Simulation summary

Task: estimate the ωB97M-V//r²SCAN+rVV10 result for the reaction [C4H9S]* + HfCl4 → Cl* + [C4H9S]HfCl3 at a full inhibitor layer of butanethiol (bound by BuSH → C4H9S* + H*; 0.7 per nm²) on dried a-SiO$_{2}$ substrate with strained Si exposed at the surface and free OH at 1.4 groups/nm² (lateral cell area: 1.45 nm²) (remark: not checked against measurements; one patch of a glass that a learned potential made; the slab has a lower form).
Answer: E$_{TS}$ relative to the separated reactants 0.54 eV, activation energy E$_{a}$ referenced to the adsorbed state 1.70 eV, reaction energy to the adsorbed products, relative to the separated reactants -0.23 eV and ΔE$_{r}$ for non-interacting reactants going to non-interacting products 0.72 eV